Calculated properties

RuSr3O6 (space group C2/m, no. 12), [100] axis strained uniaxially by -0.5% / r2SCAN meta-GGA / maximum distance from Sr to its first-shell neighbors 2.575 Å / average strain perpendicular to the loading direction 0.138 %
SrNiPb2 (space group Cmcm) / r2SCAN meta-GGA / maximum distance from Sr to its first-shell neighbors 3.852 Å
W5MoSrS8 (space group P1, no. 1), pressurized to 5 GPa / r2SCAN meta-GGA / maximum distance from Sr to its first-shell neighbors 3.061 Å / relative volume change -6.244 %
BaSrNi2Zn2Ge4 (space group C222), at 12 GPa / r2SCAN meta-GGA / maximum distance from Sr to its first-shell neighbors 3.250 Å / relative volume change -11.65 %